Simulation summary

Calculations on Ru5CrZr6 in Immm, #71 with r²SCAN yield a mean Bader basin volume (Zr) of 13.5 Å³, a mean Bader basin volume (Cr) of 16.6 Å³ and a mean Bader basin volume (Ru) of 22.3 Å³.